| formula | symmetry | system | functional | maximum first-shell bond length around tantalum [angstrom] | mean lateral strain ε$_{lat}$ [%] |
|---|---|---|---|---|---|
| orthorhombic Ta$_2$O$_5$ | Cmmm | +1% axial strain in the [010] direction | DFT-PBE | 2.250 | -0.281 |